Computed values

SbS2, sheet by r²SCAN+D4 → theoretical largest eigenvalue gap in the neighborhood of the Fermi level 1.672 eV, theoretical highest occupied to lowest unoccupied eigenvalue gap 1.672 eV
4H-gallium selenide, isolated sheet, 3-layer-thick film by PBEsol+D3(BJ) → EA 3.9 eV; vs lab value: GaSe (phase not stated): electron affinity = 3.35 eV
rhombohedral ordered MgSe0.25Te0.75 (space group R3m), bismuth-on-selenium substitution (BiSe), 1/4 substitution by r²SCAN+D3(BJ) → theoretical largest eigenvalue gap in the neighborhood of the Fermi level 1.351 eV, theoretical highest occupied to lowest unoccupied eigenvalue gap 0.368 eV
orthorhombic La3Cu2Sn2 (space group Immm), (100) surface, film thickness 10.9 Å by PBEsol → surface energy γ 1.2 J m-2
Zr6AlAs2, slab cut parallel to the (10-10) plane, slab thickness of about 13 Å, indexed in the ordered cell, Zr atoms nearest the surface replaced with Ti by HISS → magnetization M 0.2 Bohr magnetons per atom
SrHf2N3 (space group C2/m), Cl substituting for N (4-fold site), 1 in 15 by HSE06 (remark: doubtful: it includes the strain energy of another functional's geometry) → substitution energy E_sub 3.1 eV
orthorhombic Ca2Bi2O7 (space group Imma), antimony-on-bismuth substitution (SbBi) (site 1 of 2), 1/8 substitution by MS-B86bl (remark: doubtful: it includes the strain energy of another functional's geometry) → substitution energy E_sub -2.4 eV
tetragonal RaSr2F6 (space group I4/mmm) by PBEsol → CBM effective mass 0.52 m0
tetragonal ordered LaGa0.8Al0.2 (space group P4/mmm) by MACE-MPA-0 (machine-learned potential) → lowest zone-centre optic mode frequency (negative when imaginary) 40.05 1/cm
TaNi2Al3 (space group P4/mmm), (110) surface, 8.1 Å film by PBEsol → surface energy γ 2.0 J m-2
monoclinic YMn3Al2Ga2O12 (space group C2/m) by mTASK (remark: not the ground state) → magnetization M 0.6 Bohr magnetons per atom
Li3PTe2Se2 (space group Pc) by BLYP → CBM effective mass 0.79 m0